First-principles data

crystal, symmetry, system, functional, result
Ni₅Al₃, Cmmm, "(100)-plane biaxial strain: +2%, cell clamped out of plane", DFT (r2SCAN), "density of electronic states g(E) within roughly 0.2 eV on either side of the Fermi level 0.510 states/eV per atom; E_strained − E_unstrained 11.08 meV per atom; average in-plane normal stress (+ tensile, − compressive) 7.275 GPa"
IrAg2CuAl4, P3m1, -1.6% uniaxial strain along [11-20], vdW-DF-cx, density of electronic states g(E) within roughly 0.2 eV on either side of the Fermi level 0.231 states/eV per atom
Ta2AlB, P63/mmc, -, DFT-LDA, density of electronic states g(E) within roughly 0.2 eV on either side of the Fermi level 0.238 states/eV per atom
WCo₃Al₂, P4/mmm, -0.75% (001) biaxial strain, DFT (PBEsol), "density of electronic states g(E) within roughly 0.2 eV on either side of the Fermi level 0.460 states/eV per atom; E_strained − E_unstrained 1.672 meV per atom; average in-plane normal stress (+ tensile, − compressive) -3.020 GPa"
Zr2AgAl3, R-3m, -, r2SCAN+SOC, density of electronic states g(E) within roughly 0.2 eV on either side of the Fermi level 0.762 states/eV per atom
Zr₄MgSn, I422, -, SCAN, density of electronic states g(E) within roughly 0.2 eV on either side of the Fermi level 0.965 states/eV per atom
PtAg, P6₃/mmc, -, DFT (PBEsol), density of electronic states g(E) within roughly 0.2 eV on either side of the Fermi level 0.410 states/eV per atom; Fermi-surface average of vF 8.282 10⁵ m/s; unscreened plasma energy averaged over polarisation directions 6.922 eV; basal-plane Drude plasma energy ħω_p 7.597 eV; c-axis Drude plasma frequency 5.322 eV; orientation-averaged ρλ product 8.724 10⁻¹⁶ Ω m²
1T-PdSe₂, -, at a pressure of 10 GPa, rev-vdW-DF2, density of electronic states g(E) within roughly 0.2 eV on either side of the Fermi level 0.428 states/eV per atom; Fermi-surface average of vF 5.930 10⁵ m/s
Ti₄RhPd, P4/mmm, -, DFT (PBEsol), density of electronic states g(E) within roughly 0.2 eV on either side of the Fermi level 0.680 states/eV per atom
Ni₅SbTe₂, I4/mmm, -, DFT-LDA, density of electronic states g(E) within roughly 0.2 eV on either side of the Fermi level 0.773 states/eV per atom
ZrMo₂NbN₄, P4/mmm, constrained to the ZrTi₂NbN₄ lattice, DFT (PBEsol), density of electronic states g(E) within roughly 0.2 eV on either side of the Fermi level 0.618 states/eV per atom
Hg4CdS3Se2, I4mm, -, optB88-vdW, density of electronic states g(E) within roughly 0.2 eV on either side of the Fermi level 0.438 states/eV per atom
Ba2Sb, Fm-3m, -, DFT (PBEsol), density of electronic states g(E) within roughly 0.2 eV on either side of the Fermi level 0.907 states/eV per atom; Fermi-surface average of vF 3.156 10⁵ m/s; Hill-averaged shear modulus GH 8.69 GPa; E_Hill 23.52 GPa; elastic constant C11 45.21 GPa; elastic constant C12 17.44 GPa
La₂IrPd, Amm2, -, HISS, density of electronic states g(E) within roughly 0.2 eV on either side of the Fermi level 0.492 states/eV per atom; Fermi-surface average of vF 5.619 10⁵ m/s
Mo₃TiC₂Sn₂, P3m1, constrained to the Nb₃TiC₂Sn₂ lattice, DFT (r2SCAN), density of electronic states g(E) within roughly 0.2 eV on either side of the Fermi level 0.561 states/eV per atom
HfRh₂Ni, P4/mmm, -, DFT (PBEsol), density of electronic states g(E) within roughly 0.2 eV on either side of the Fermi level 1.010 states/eV per atom; Fermi-surface average of vF 3.178 10⁵ m/s
Si₂Te₃, R3̄m, constrained to the Ge₂Te₃ lattice, PBEsol+SOC, density of electronic states g(E) within roughly 0.2 eV on either side of the Fermi level 0.470 states/eV per atom
SrPbCu₂As₂, P3̄m1, -, DFT (PBEsol), density of electronic states g(E) within roughly 0.2 eV on either side of the Fermi level 0.232 states/eV per atom; Hill-averaged shear modulus GH 33.16 GPa; E_Hill 85.81 GPa; elastic constant C11 132.0 GPa; elastic constant C12 54.74 GPa; elastic constant C13 47.26 GPa
LuWF₆, Fm3̄m, -, r2SCAN+SOC, density of electronic states g(E) within roughly 0.2 eV on either side of the Fermi level 1.132 states/eV per atom
ordered Hf₀.₁₂₅Ti₀.₁₂₅Zr₀.₇₅, Cmmm, constrained to the HfTiNb₆ lattice, DFT (PBEsol), density of electronic states g(E) within roughly 0.2 eV on either side of the Fermi level 1.223 states/eV per atom
TiPt₂S₂Se₄, P3m1, -, rVV10, density of electronic states g(E) within roughly 0.2 eV on either side of the Fermi level 0.261 states/eV per atom
ZrCuIn₂, P4/mmm, constrained to the ZrAgIn₂ lattice, hybrid DFT (HSE06), density of electronic states g(E) within roughly 0.2 eV on either side of the Fermi level 0.283 states/eV per atom; Fermi-surface average of vF 7.274 10⁵ m/s
ordered InP₀.₂₅Sb₀.₇₅, R3m, -3% (0001) biaxial strain, optB86b-vdW, density of electronic states g(E) within roughly 0.2 eV on either side of the Fermi level 0.053 states/eV per atom
BaSc₂AgZn, I4mm, -, AM05, density of electronic states g(E) within roughly 0.2 eV on either side of the Fermi level 1.209 states/eV per atom
ZrWFe₂, P4/mmm, -, DFT-LDA, density of electronic states g(E) within roughly 0.2 eV on either side of the Fermi level 0.932 states/eV per atom; Fermi-surface average of vF 2.823 10⁵ m/s; degree of spin polarisation around EF 49.46 %; largest single-site spin moment (m_max) 1.030 μB
La₂AgCd₃, P6̄m2, -, HISS+SOC, density of electronic states g(E) within roughly 0.2 eV on either side of the Fermi level 0.573 states/eV per atom
PdRh₃, P4/mmm, -, DFT-LDA, density of electronic states g(E) within roughly 0.2 eV on either side of the Fermi level 1.458 states/eV per atom; Fermi-surface average of vF 3.539 10⁵ m/s
YHfIr₂, P4/mmm, -, hybrid DFT (HSE06), density of electronic states g(E) within roughly 0.2 eV on either side of the Fermi level 0.329 states/eV per atom; Fermi-surface average of vF 6.056 10⁵ m/s
CuPtO3, R-3, -, TASK, density of electronic states g(E) within roughly 0.2 eV on either side of the Fermi level 0.791 states/eV per atom
CrB-type VB, Cmcm, "+2.4% biaxial strain in the (100) plane, other dimensions held", hybrid DFT (HSE06), "density of electronic states g(E) within roughly 0.2 eV on either side of the Fermi level 0.228 states/eV per atom; Fermi-surface average of vF 4.760 10⁵ m/s; E_strained − E_unstrained 23.45 meV per atom; average in-plane normal stress (+ tensile, − compressive) 16.86 GPa"
W₂RhCu, I4/mmm, -, vdW-DF-cx, density of electronic states g(E) within roughly 0.2 eV on either side of the Fermi level 1.060 states/eV per atom; Fermi-surface average of vF 3.451 10⁵ m/s
A15 V₃Au, Pm3̄n, +0.8% (110) biaxial strain, DFT (PBEsol), "density of electronic states g(E) within roughly 0.2 eV on either side of the Fermi level 1.753 states/eV per atom; E_strained − E_unstrained 1.556 meV per atom; average in-plane normal stress (+ tensile, − compressive) 2.301 GPa"